* rhombohedral Bi2Te3(0001) on cubic Si(100), lattice match 4: r²SCAN+rVV10 with HSE06 band edges valence offset (film less substrate) -0.342 eV, conduction offset (film less substrate) -1.20 eV
* Pnma Co2Si(001) on I-42d SiO2(100): r²SCAN+rVV10 shortest distance across 1.71 Å
* Ti on top of Ge(001): r²SCAN with HSE06 band edges electron barrier 0.447 eV, hole barrier 0.206 eV; vs expt.: Ti on Ge: Schottky barrier for electrons = 0.56 eV (n-type)
* Cr on top of CdZnTe2(001): r2SCAN meta-GGA interface energy 2.10 J/m²
* Rh(111) on CaO(001) (rock salt structure): r²SCAN+rVV10 spacing 2.51 Å
* junction between GaAs and In0.1875Al0.25Ga0.5625As0.4375P0.5625 on a (001) GaAs substrate: HSE06 + SOC electron barrier from the first layer into the second 0.282 eV, hole barrier from the first layer into the second 0.343 eV, computed first layer's gap 1.30 eV, computed second layer's gap 1.93 eV
* Pnnm FeP2(010) on Fm-3m Cs2TeCl6(111): r²SCAN+rVV10 work of separation 0.235 J/m², shortest distance across 3.47 Å, interface dipole 0.313 eV
* orthorhombic NiSi(111)/rhombohedral SnSb2Te4(0001): r²SCAN+rVV10 (remark: this method failed a lab check: work of separation) work of separation 1.20 J/m²
* B2 SmRh(110)/C49 HfGe2(010): r²SCAN+rVV10 work of separation 2.71 J/m², shortest distance across 2.50 Å, contact potential -1.74 eV
* B1 LaBi(100) contact on tetragonal MgF2(100): r²SCAN+rVV10 with HSE06 band edges (remark: this method failed a lab check: a barrier's change between two metals on one substrate) electron barrier 2.15 eV, hole barrier 7.48 eV
* cubic SrPd2(111) contact on monoclinic Y2SiO5(11-1): r²SCAN+rVV10 with HSE06 band edges (remark: this method failed a lab check: a barrier's change between two metals on one substrate) electron barrier 1.35 eV, hole barrier 5.21 eV
* cubic Sc3InN(100)/hexagonal Ru(10-10): r²SCAN+rVV10 work of separation 4.08 J/m², shortest distance across 2.15 Å, contact potential -1.53 eV
* Cu alloyed with Co (T = 650 K): r2SCAN meta-GGA free energy of segregation to grain boundaries -0.075 eV, segregation energy at the deepest site -0.074 eV, volume added per dissolved atom 0.419 Å³
* cubic MgAl2O4(110) on orthorhombic CaSnO3(001): r²SCAN+rVV10 with HSE06 band edges valence offset (film less substrate) -0.108 eV, conduction offset (film less substrate) 2.95 eV
* La/a-HfO2 gate stack: r²SCAN with HSE06 band edges (remark: a learned potential made the glass; doubtful) hole barrier 4.65 eV
* 3C-Ag(111)/monoclinic Ba2ZnO3(010), lattice match 2: r²SCAN+rVV10 (remark: this method failed a lab check: work of separation) work of separation 0.542 J/m²
* face-centered cubic Au(100)/tetragonal Hf2Si(001): r²SCAN+rVV10 work of separation 4.47 J/m², shortest distance across 2.79 Å, contact potential 0.833 eV
* tetragonal RbN3(101)/tetragonal SnO2(100): r²SCAN+rVV10 work of separation 0.745 J/m², shortest distance across 2.22 Å, interface dipole -2.54 eV
* orthorhombic Zr3AlN(001) contact on tetragonal CdZnTe2(100) [zincblende (110)]: r²SCAN+rVV10 with HSE06 band edges (remark: this method failed a lab check: a barrier's change between two metals on one substrate) electron barrier 0.314 eV, hole barrier 1.22 eV
* P63/mmc InGaO3(0001) on P63/mmc MoS2(0001): r²SCAN+rVV10 work of separation 0.294 J/m², shortest distance across 3.07 Å, interface dipole 0.647 eV
* vertical SrFI/WS2 heterostructure of monolayers: HSE06 with r²SCAN's spin-orbit shift computed lower sheet's gap 2.04 eV, computed upper sheet's gap 5.42 eV
* P213 CoSi(100) on Amm2 BaTiO3(100): r²SCAN+rVV10 shortest distance across 1.70 Å, interface dipole 0.341 eV
* vertical MoSTe/PdS2 heterostructure of monolayers: r²SCAN+rVV10 binding energy 16.9 meV/Å², spacing 3.49 Å, interface dipole -0.0726 eV
* rhombohedral Sb2Te3(0001) on α-CaF2(111): r²SCAN+rVV10 with HSE06 band edges valence offset (film less substrate) 4.82 eV, conduction offset (film less substrate) -4.46 eV
* Sr3Pd/a-Al2O3 gate stack: r²SCAN with HSE06 band edges (remark: a learned potential made the glass; doubtful) hole barrier 5.16 eV
* junction between InP and In0.375Ga0.625As0.9375P0.0625 on a (001) In0.375Ga0.625As substrate: HSE06 + SOC electron barrier from the first layer into the second -0.223 eV, hole barrier from the first layer into the second -0.390 eV, computed first layer's gap 1.40 eV, computed second layer's gap 0.790 eV
* monoclinic MoO2(10-1)/tetragonal Bi2O2Te(112): r²SCAN+rVV10 shortest distance across 2.20 Å, interface dipole 0.920 eV
* rhombohedral KDyS2(10-14) on cubic ZnGa2O4(100): r²SCAN+rVV10 with HSE06 band edges (remark: 4f levels left out) valence offset (film less substrate) 1.63 eV, conduction offset (film less substrate) 0.368 eV
* tetragonal BaAu2O4(112) on cubic ZnS(110): r²SCAN+rVV10 with HSE06 band edges valence offset (film less substrate) -0.345 eV, conduction offset (film less substrate) -0.743 eV
* P3221 SiO2(10-10) on R-3m NaScO2(0001): r²SCAN+rVV10 shortest distance across 1.62 Å
* vertical YOI/InSe heterostructure of monolayers: r²SCAN+rVV10 with HSE06 band edges electron barrier from the lower sheet into the upper 1.65 eV
* MoSb/a-SiO2 gate stack: r2SCAN meta-GGA (remark: a learned potential made the glass) effective work function 4.44 eV, work function of the parted electrode 4.46 eV, unrelaxed work of separation 0.023 J/m²